r²SCAN, from the optical spectrum predicts that Sc<sub>11</sub>Ni<sub>4</sub>Al<sub>9</sub> in No. 65 has a plasma energy of the free electrons of 2.74 eV.
r²SCAN predicts that delafossite AgScO<sub>2</sub> in No. 166 has a lattice thermal conductivity in its best direction at 300 K by the Boltzmann equation in r2SCAN of 28.92 W/(m K) and a share of the lattice thermal conductivity in r2SCAN at 300 K that is left in grains of 50 nm of 50.9 %.
r²SCAN predicts that η-carbide-type Zr<sub>3</sub>Zn<sub>3</sub>O has a net magnetic moment of 0.05 μB per atom.
Boltzmann equation in r²SCAN, with Si's mass set to 178.5 gives HfSi<sub>2</sub>O<sub>6</sub> in No. 15 (temperature: 300, mass of: Si, mass: 178.5) a mean lattice thermal conductivity at 300 K by the Boltzmann equation in r2SCAN, with one element's mass changed of 8.50 W/(m K), a lattice thermal conductivity in its best direction at 300 K by the Boltzmann equation in r2SCAN, with one element's mass changed of 11.22 W/(m K), a lattice thermal conductivity in its worst direction at 300 K by the Boltzmann equation in r2SCAN, with one element's mass changed of 6.85 W/(m K), a ratio of the best direction's lattice thermal conductivity to the worst's at 300 K by the Boltzmann equation in r2SCAN, with one element's mass changed of 1.64, a mean lattice thermal conductivity with one isotope of each element at 300 K by the Boltzmann equation in r2SCAN, with one element's mass changed of 8.58 W/(m K) and a mean width of the phonons, as a share of their frequency, at 300 K by the Boltzmann equation in r2SCAN, with one element's mass changed of 1.29 %.
r²SCAN predicts that W has a density of 19.11 g/cm³, an energy above competing phases of -3 meV/atom and a states at Fermi level of 0.38 per eV per atom. In the lab, it shows a density of 19.25 g/cm³ (near STP).
r²SCAN predicts that a (101̄1)-oriented surface of yttrium manganese oxide (YMn₂O₆) in P3̄1m, no. 162 has a surface energy of 0.79 J/m².
Boltzmann equation in r²SCAN predicts that MgZnSnO<sub>4</sub> in No. 91 (temperature: 300, grain: 20) has a mean lattice thermal conductivity at 300 K by the Boltzmann equation in r2SCAN of 14.88 W/(m K), a lattice thermal conductivity in its worst direction at 300 K by the Boltzmann equation in r2SCAN of 14.31 W/(m K), a ratio of the best direction's lattice thermal conductivity to the worst's at 300 K by the Boltzmann equation in r2SCAN of 1.12, a mean width of the phonons, as a share of their frequency, at 300 K by the Boltzmann equation in r2SCAN of 1.21 %, a share of the lattice thermal conductivity that is tunnelling between modes at 300 K by the Boltzmann equation in r2SCAN of 2.86 % and a mean lattice thermal conductivity in r2SCAN at 300 K in grains of 20 nm of 3.04 W/(m K).
r²SCAN+rVV10 predicts that Ba3InAs3 in Pnma has a formation energy of -1.23 eV per atom.
r²SCAN gives Sc<sub>3</sub>AlB<sub>4</sub> in No. 47 a density of 3.50 g/cm³, an energy above competing phases of 36 meV/atom, a cohesive energy of 5.82 eV/atom and a states at Fermi level of 0.26 per eV per atom.
HSE predicts that Cu<sub>3</sub>NbSe<sub>2</sub>S<sub>2</sub> in No. 35 has a computed band gap of 2.32 eV.
HSE06+D3 predicts that Sr(SH)I in No. 62 has a volume of 24.8 Å³ per atom.
a learned potential predicts that LaGeBi in No. 63 (pair: Bi Ge) has a cost of the cheapest exchange of two atoms by a learned potential, in cells that it relaxed and DFT didn't of 0.26 eV and a height of the lowest other order in the smallest cells, or in any if it lies clearly below the crystal, by a learned potential, in cells that it relaxed and DFT didn't of 77 meV per atom.
r²SCAN gives Fe8Ga in I4/mmm a density of 7.97 g/cm³, an energy above competing phases of 18 meV/atom, a cohesive energy of 4.50 eV/atom and a states at Fermi level of 0.54 per eV per atom.
r²SCAN+rVV10 gives MnNi<sub>6</sub>As in No. 225 a shear modulus of 90 GPa and a Young's modulus of 234 GPa.
r²SCAN+U gives the (110) surface of RaCaCrF7 in P21/c (no spin) a surface energy of 0.48 J/m².
r²SCAN predicts that Mn<sub>2</sub>FeB<sub>2</sub> in No. 127 has a bulk modulus of 220 GPa.